At the r2SCAN+rVV10 level, the reaction CoCp2 → C10H9Co* + H* (by C-H scission, and then H2O leaves to the gas, taking the surface's OH with it; CoCp2 = bis(cyclopentadienyl)cobalt) on disordered RuO2 layer on Ru(0001), with 3.8 OH per nm² (a model of ruthenium's native oxide) (1.57 nm² cell) (remark: one patch of a glass that a learned potential made) shows a r(H–O) for the bond formed, product structure of 0.97 angstrom.
At the r2SCAN+rVV10 level, the reaction Mo(C6H6)* + H2 → MoH(C6H6)* + H* (with that H on an atom that held the fragment) on amorphous WO3 with 4.1 OH per nm² (a model of tungsten's native oxide), carrying the product of Mo(C6H6)2 → Mo(C6H6)* + C6H6 (1.46 nm² surface unit cell) (remark: one patch of a glass that a learned potential made; the precursor's own reaction is doubtful) shows a r(H–O) for the bond formed, product structure of 0.97 angstrom and a r(Mo–H) for the bond formed, product structure of 1.69 angstrom.
At the r2SCAN+rVV10 level, the reaction Co(C5H5)* + H2 → CoH(C5H5)* + H* (with that H on an atom that held the fragment) on amorphous Al2O3 with 7.2 OH per nm², carrying the product of O-H* + CoCp2 → O-Co(C5H5)* + CpH (1.11 nm² cell) (remark: one patch of a glass that a learned potential made; the precursor's own reaction is doubtful; the product is barely a minimum; the reference surface isn't in its lowest form; the slab has a lower form) shows a r(H–O) for the bond formed, product structure of 1.09 angstrom and a r(Co–H) for the bond formed, product structure of 1.53 angstrom.
According to r2SCAN+rVV10, the reaction Ru(EtCp)2 → C14H17Ru* + H* (by C-H scission, with the H going to the surface's O; Ru(EtCp)2 = bis(ethylcyclopentadienyl)ruthenium) on O-precovered W(110) (θ = 0.5 ML, threefold hollows, 2×1 structure) (1.13 nm² surface unit cell) has a r(H–O) for the bond formed, product structure of 1.02 angstrom.
At the r2SCAN+rVV10 level, the reaction C4H9S* → C4H8 + S* + H* at a full inhibitor layer of butanethiol (bound by BuSH + NH2* → C4H9S* + NH3; 3.8 per nm²) on amine-functionalized monoclinic HfO2(001) bearing 3.8 bridging NH2 and 3.8 bridging OH groups per square nanometer (1.06 nm² surface unit cell) (remark: other bonds change too; the slab has a lower form) shows a r(H–O) for the bond formed, product structure of 0.99 angstrom.
At the r2SCAN+rVV10 level, the reaction Ru(C5H5)* + H2 → RuH(C5H5)* + H* (with that H on an atom that held the fragment) on product state of O-H* + RuCp2 → O-Ru(C5H5)* + CpH on amorphous TiO2 with 4.1 OH per nm² (1.46 nm² surface unit cell) (remark: one patch of a glass that a learned potential made; the path runs on past a lower product) shows a r(H–O) for the bond formed, product structure of 0.98 angstrom and a r(Ru–H) for the bond formed, product structure of 1.64 angstrom.